| compound | symmetry | system | theory | remark | result |
|---|---|---|---|---|---|
| zinc-blende InP | F-43m | Be on In's site, charge -1, no free-carrier scattering, 1e20 defects/cm³ | PBEsol (partly with r2SCAN force constants) + T-matrix and Boltzmann transport | the same calculation in r2SCAN missed its lab check on dopants that give free carriers | lattice thermal conductivity at 300 K (with only the defect's mass change) 28.6 W/(m K) |
| zinc-blende ZnS | - | N_S, most stable configuration of each charge state | HSE06 | not checked against measurements | change in formation energy at a hydrostatic volume change of -1.5% (charge -1, Fermi level at the valence band top) -143 meV; change in formation energy at a hydrostatic volume change of +1.5% (charge -1, Fermi level at the valence band top) 136 meV; change in formation energy at -2% biaxial strain in the (001) plane in the most favourable orientation (charge -1, Fermi level at the valence band top) -214 meV; change in formation energy at +2% biaxial strain in the (001) plane in the most favourable orientation (charge -1, Fermi level at the valence band top) 55 meV; change in formation energy at -1% strain under uniaxial stress along [110] in the most favourable orientation (charge -1, Fermi level at the valence band top) -81 meV; change in formation energy at +1% strain under uniaxial stress along [110] in the most favourable orientation (charge -1, Fermi level at the valence band top) 13 meV |
| bare (0001) face of cobalt | - | reaction Ti(NMe2)4 → Ti(NMe2)3* + NMe2* (Ti(NMe2)4 = tetrakis(dimethylamido)titanium), in-plane cell area 0.84 nm², pressure of the gas 10 Pa | transition-state theory on rev-vdW-DF2//r2SCAN+rVV10 | this method missed its lab check on sticking probabilities; crowded by its periodic images; the product can fall back, so it assumes a further step that takes 1 s; the saddle may be that of another motion | log10 of the net rate per site in s⁻¹, ignoring competing reactions (150 °C) -0.1; log10 of the net rate per site in s⁻¹, ignoring competing reactions (250 °C) -1.9; log10 of the net rate per site in s⁻¹, ignoring competing reactions (350 °C) -4.6; log10 of the net rate per site in s⁻¹, ignoring competing reactions (450 °C) -6.4 |
| reaction CuCl(PH3)(g) + e⁻ → CuCl⁻(g) + PH3(g) | - | - | CCSD(T)//ωB97X-D3(BJ) | not checked against measurements | thermochemical threshold energy at 0 K 0.52 eV |
| gaseous Ir(EtCp)⁻ | - | quartet, anion of: (ethylcyclopentadienyl)iridium | ωB97M-V//ωB97X-D3(BJ) | - | electronic energy of the doublet relative to the quartet 0.60 eV |
| ionizing electron–HfCl(OH)3 collision producing HfCl(OH)2 + OH⁺ + 2e in the gas phase | - | - | ωB97M-V//ωB97X-D3(BJ) | not checked against measurements | thermochemical threshold energy at 0 K 18.69 eV |
| breaking of the Si-Sn bond in a cluster model of SiGeSn, Si(OH)3-SnH3, on reaction with HF in the aqueous phase | - | 3 added explicit waters, c(etchant) = 1 mol/L, along the associative path | PBE0-D3(BJ)/SMD//B3LYP-D4 | this method missed its lab check; the change with temperature is unreliable | log10 of the Eyring rate per bond in s⁻¹ (80 °C, 1 mol/L of etchant) 3.2 |
| monoclinic HfO2 | - | O_i-O_i pair, charge +1, spin 1/2, about C1 symmetry, nucleus: O with 1 O at 1.37 Å and 3 Hf at 2.18 to 2.35 Å, 1.37 Å from the atom with the most spin | HSE06 | - | isotropic ¹⁷O hyperfine coupling a -17.2 MHz; axial ¹⁷O hyperfine coupling b (A∥ = a + 2b) -27.5 MHz; quadrupole coupling eQVzz/h of ¹⁷O -15.7 MHz; field-gradient asymmetry η 0.22; net spin on the atom (in its Voronoi cell) 0.131 electrons; net s spin on the atom (in its PAW sphere) 0.003 electrons |
| Ru self-diffusion along the Σ7 (21-30)[0001] symmetric tilt grain boundary in hcp Ru | - | - | RPBE | the same calculation in r2SCAN missed its lab check | activation energy including any defect formation (along [0001]) 1.99 eV; activation energy including any defect formation (along [4-510]) 2.99 eV |
| monoclinic P21/c Hf0.5Zr0.5O2 with 18.8% cation-site Sm doping and 4.69% of O sites vacant for charge compensation | - | σ = 0, single SQS configuration, Hf13Zr13Sm6O61 | r2SCAN+rVV10 | not checked against measurements | mean optical permittivity 4.57 |
| RuO4 adsorbate on a fluorinated α-Al2O3(0001) slab, 15.3 bridging F atoms/nm² | - | associative (non-dissociative) adsorption at 0.73 nm⁻² | r2SCAN+rVV10 | not checked against measurements | adsorption energy (negative if bound) -0.32 eV |
| amorphous TiO2 with 4.1 OH/nm² | - | reaction [C4H9S]* + Ti(NMe2)4 → NMe2* + [C4H9S]Ti(NMe2)3 (Ti(NMe2)4 = tetrakis(dimethylamido)titanium) at a full inhibitor layer of butanethiol (bound by BuSH + OH* → C4H9S* + H2O; 2.7 per nm²), in-plane cell area 1.46 nm², pressure of the gas 10 Pa | transition-state theory on optB88-vdW//r2SCAN+rVV10 | not checked against measurements; in the adsorbed product the ligand only bridges to the surface; one patch of a glass that a learned potential made; with estimated vibrations | Arrhenius activation energy of desorption of the gaseous product (250 °C) 1.83 eV; log10 of the rate constant of desorption of the gaseous product in s⁻¹ (250 °C) 6.2 |